DFT results

thermal ALD of Ru on Ru(10-15) from RuCp2, then O3, then H2, doses: 10 Pa for 2 s then 100 Pa for 10 s then 100 Pa for 10 s, with 5 s purges
functional: a mean-field microkinetic model on RPBE//rev-vdW-DF2 (worse than guessing on published processes)
remark: this model missed its lab check; every site acts as a step edge in the model; the precursor already loosens a ligand as it lands; the model has no sink for the precursor's carbon, so any that stays limits growth; etching; that may be false, as this functional puts deposition too far uphill; etching may be this functional's error
net Ru loading per cycle at T = 300 °C: -170 atoms/nm²

OH-terminated amorphous SiO₂ (4.1 OH nm⁻²), C atom (in C12H33HfN4; bonded to 3 H and C; C-C 1.52 Å) of reacted Hf(NEtMe)4 (turned into C12H33HfN4 (with H from the slab, on O)), adsorption density 0.69 nm⁻²
functional: r²SCAN on r²SCAN+rVV10 geometries
remark: one small patch, and a learned potential made the glass; the surface is metastable, as it has a lower form; other products may be lower
ground-state QTAIM charge of C: -0.04 e
Q_Bader of C (final state, incl. core-hole charge): -1.10 e
extra electrons in the adsorbate's Bader volumes with the core hole relative to the ground state (overestimate of charge transfer): 0.03

a-In–Ga–Zn–O with cation ratio In:Ga:Zn = 1:1:4, In atom (bonded to 5 O; 3.00 Å from the defect) at interstitial H (charge +1; as a hydroxyl; nearest metals Zn at 2.4 Å, Ga at 2.5 Å, Zn at 2.7 Å, Zn at 2.7 Å and Zn at 2.7 Å)
functional: r²SCAN
remark: not checked against measurements; a learned potential made the glass; includes a lasting rearrangement of the glass; without the cell's charged background, about 0.2 eV higher per unit of positive charge; with the core hole its sign may differ
initial-state In 1s core-level shift (CLS) from the mean In binding energy in the defect-free film: -0.17 eV
initial-state In 1s core-level binding energy shift relative to the same atom in the defect-free structure: 0.07 eV

gas-phase reaction Ni(Me-amd)2 → Ni(CH3NC(CH3)NCH2) + HMe-amd, HMe-amd: N,N'-dimethylacetamidine, Me-amd: N,N'-dimethylacetamidinate
functional: ωB97M(2)//PBE0-D3(BJ)
remark: not checked against measurements; a ground state's spin is unsure
enthalpy change for the reaction at 298 K: 292.7 kJ/mol

WF₄Cl → WF₄ + Cl (gas phase)
functional: r²SCAN-D4//ωB97X-D3(BJ)
remark: not checked against measurements
ΔE_diss(0 K): 3.49 eV

bare molybdenum(110) versus amorphous TiO₂, OH coverage 4.1 nm⁻², initial uptake of MoCl5 after the inhibitor 3-hexyne (100 Pa; a full layer wherever it stays), precursor pressure at the surface 10 Pa
functional: transition-state theory on r²SCAN+rVV10 (no better than guessing on published processes)
remark: this method missed its lab check on sticking probabilities; first steps on ideal surfaces, not a film's selectivity; one patch of a glass that a learned potential made; the limits are for a further step that takes 1 s or no time; this approach missed its lab check on selectivity; uptake on Mo(110) is rough; uptake on TiO2 is rough
minimum log10 ratio of the uptake rate on Mo(110) to that on TiO₂ at 400 °C: -2.4
minimum log10 ratio of the uptake rate on Mo(110) to that on TiO₂ at 550 °C: -4.8
upper estimate of log10 of the uptake rate on Mo(110) relative to TiO₂ at 400 °C: 0.1
upper estimate of log10 of the uptake rate on Mo(110) relative to TiO₂ at 550 °C: 0.4

Cp-covered Al₃Ti(110) surface terminated by Al, slab area 1.87 × 10⁻¹⁴ cm² per cell
functional: RPBE//rev-vdW-DF2
remark: not checked against measurements; lies above a mixture of thinner and denser layers in rev-vdW-DF2
mean formation energy per adsorbate at 4.8 per nm², against CH₄(g) and H₂(g): 7.38 eV

hydrolysis of the Si–H bond of SiHF₂-H in water, 3 additional explicit water molecules, pure water, associative mechanism
functional: DLPNO-CCSD(T)/CBS//B3LYP-D4 plus ωB97M-V/SMD solvation
remark: this method missed its lab check; a structure keeps a stray imaginary mode
ΔG of the adduct intermediate with respect to the separate reactants at 25 °C: 32.7 kJ/mol

one Rh atom on free-standing monolayer 1T-ZrS2 with two S vacancies, one in each face and as close as they can be, where it lands
functional: r²SCAN+rVV10
remark: the spin state depends on the k-mesh
Hirshfeld spin population of Rh, N↑ − N↓: 0.00 Bohr magnetons
net spin moment: 1 Bohr magnetons

Mg-Ta co-doped wurtzite AlN with 16.7% Mg and 8.33% Ta on the cation sites, (0001) monodomain film, in-plane biaxial strain -1%, a single quasi-random Al₃₆Mg₈Ta₄N₄₈ configuration
functional: r²SCAN+rVV10
remark: not checked against measurements
elastic stiffness constant C11: 355 GPa
elastic stiffness constant C12: 146 GPa
elastic stiffness constant C13: 114 GPa
elastic stiffness constant C33: 313 GPa
elastic stiffness constant C44: 99 GPa

sinoite (Si₂N₂O), complex formed by interstitial hydrogen and a vacant nitrogen site, charge -2, atom: N with 3 Si at 1.68 to 1.93 Å, 2.5 Å from the defect
functional: r²SCAN
N Bader charge q (ground state): -2.27 e
defect-induced change in the Bader charge on nitrogen: 0.04 e

ZrO₂:Si (6.25 cat%) in the monoclinic P21/c phase, epitaxially strained to the (001) plane of the polar phase at -1% biaxial strain, in its own lowest-energy orientation, single Zr₃₀Si₂O₆₄ SQS
functional: HSE06 on r²SCAN+rVV10 geometries
remark: not checked against measurements; the monoclinic phase is strongly distorted
energy referenced to the polar Pca21 film: -45.3 meV per formula unit

cubic Sc₃TlB in Pm3̄m, structure optimized with r2SCAN
functional: LAK + Boltzmann transport with a constant relaxation time
remark: the same calculation in r2SCAN missed its lab check on Hall coefficients for a constant mean free path
ordinary Hall coefficient for ωcτ ≪ 1 at 295 K (RH < 0 for electrons): 8.63 ×10⁻¹⁰ m³/C

complexation of aqueous Ti(OH)₄(H₂O)₂ by C₅H₈O₂ to form Ti(C₅H₇O₂)(OH)₃(H₂O) plus 2 H₂O, ligand, in any protonation state: acetylacetonate
functional: ωB97M-V/SMD//B3LYP-D4 with 12 explicit outer waters plus a DLPNO-CCSD(T) correction found without them
remark: not checked against measurements, and ωB97M-V/SMD's mean absolute error on binding constants is 1.8 log units
logarithmic equilibrium constant log K at 25 °C: 7.6

amorphous silicon nitride with 20 at.% incorporated H (SiN:H, simulated as Si₄₄N₆₂H₂₆), reaction Si-H + NH3 → Si-NH2 + H2 of one molecule with one Si-H bond, at one 1.48 Å bond picked for a low transition state, with the attacked Si bonded to H at 1.48, N at 1.78, N at 1.81 and N at 1.82 Å, and the leaving H to 1 Si, at the transition state
functional: r²SCAN+rVV10
remark: the glass is a bond-switching model
partial-Hessian imaginary frequency (remaining host atoms fixed): 367 cm^-1
d(Si–H) between the attacked and leaving atoms: 2.38 Å
internuclear distance r between the attacked silicon and the nitrogen of the attacking molecule: 1.86 Å
N(molecule)–H(transferred) distance: 1.06 Å
distance of the transferred hydrogen atom from the leaving hydrogen atom: 1.68 Å

orthorhombic V₂B₃ in Cmcm, structure optimized with r2SCAN, axes chosen so that b > a > c
functional: LAK + Boltzmann transport with a constant relaxation time
remark: the same calculation in r2SCAN missed its lab check on Hall coefficients for a constant mean free path; the mean Hall coefficient's sign depends on the scattering that is assumed
ordinary Hall coefficient for B ∥ a and ωcτ ≪ 1 at 295 K (RH < 0 for electrons): -0.626 ×10⁻¹⁰ m³/C
ordinary Hall coefficient R0 at 295 K in a weak field parallel to b (negative for electron-like carriers): 0.055 ×10⁻¹⁰ m³/C
ordinary weak-field Hall coefficient at 295 K with the field along the c axis (negative for electron-like carriers): -0.897 ×10⁻¹⁰ m³/C
low-field ordinary Hall constant at 295 K, averaged over field directions (positive if hole-like): -0.489 ×10⁻¹⁰ m³/C

a 5-atom Ru cluster on bare RuO2(110), unreacted with the surface
functional: r²SCAN+rVV10
remark: this method missed its lab check; the program warned about an electronic state; the slab's magnetism may be an artefact
energy of the heaped or upright form less the flat-lying form: -0.59 eV

gas-phase reaction TeH(OtBu) → TeH + OtBu
functional: a collision-limit estimate on r²SCAN-D4//PBE0-D3(BJ)
remark: not checked against measurements; spin-orbit coupling is treated only roughly
maximum possible log10 k∞ at 200 °C, k∞ in s⁻¹: -3.3
maximum possible log10 k∞ at 300 °C, k∞ in s⁻¹: 0.3
maximum possible log10 k∞ at 400 °C, k∞ in s⁻¹: 2.9

Zr5RuSb3 in P63/mcm, r2SCAN structure
functional: r²SCAN + SOC + Boltzmann transport with a constant mean free path
remark: not checked against measurements
three-axis average of the transverse orbital MR at a field-mean free path product of 100 T nm: 6.1 %
three-axis average of the transverse orbital MR at a field-mean free path product of 1000 T nm: 120 %
longitudinal orbital MR (three-axis average, field × mean free path = 100 T nm): 3.5 %
longitudinal orbital MR (three-axis average, field × mean free path = 1000 T nm): 40 %

amorphous HfO₂ surface with an OH density of 6.7 nm⁻², reaction O-H* + Ru(EtCp)2 → O-Ru(EtCp)* + EtCpH (Ru(EtCp)2 = bis(ethylcyclopentadienyl)ruthenium) at a full inhibitor layer of acetylacetone (enol) (bound by Hacac + OH* → C5H7O2* + H2O; 3.3 per nm²), 1.19 nm² of surface per supercell
functional: HSE06-D3(BJ)//r²SCAN+rVV10
remark: not checked against measurements; a surface atom is drawn up, over an unknown barrier; one patch of a glass that a learned potential made
reaction energy before product desorption, relative to the separated reactants: 3.46 eV
energy of the separated products relative to the separated reactants: 4.13 eV

CHCHC adsorbed on the Mo(110) surface
functional: RPBE//rev-vdW-DF2
remark: the same calculation in rev-vdW-DF2 missed its lab check
formation energy relative to CH₄(g) and H₂(g): 3.20 eV

amorphous indium zinc oxide (In:Zn = 1:5 in atomic ratio) with interstitial oxygen, mean across sites
functional: HSE06 (relaxed in HSE06)
remark: a learned potential made the glass; not checked against measurements, and a related check on crystals missed
(0/-1) acceptor level below the conduction band: 0.32 eV
(-1/-2) double acceptor level below the conduction band: 1.11 eV
(0/-2) transition level above the valence band: 1.33 eV
(0/-1) acceptor level above the valence band: 1.75 eV
(-1/-2) double acceptor level above the valence band: 0.94 eV

(111) face of bare gold, ordered monolayer of the thiol C11H24S (R-SH → RS* + ½ H2, R = undecyl), molecules packed at 3.92 per nm², 2 to a cell
functional: rev-vdW-DF2
remark: this kind of calculation missed its lab check; without the metal adatoms that real thiolates bind; without the herringbone reconstruction
monolayer thickness (top atom of the uncoated surface to top atom of the molecules, excluding H): 11.8 Å

gaseous TiCp2, name: bis(cyclopentadienyl)titanium
functional: ωB97X-D3(BJ)
ZPVE: 4.584 eV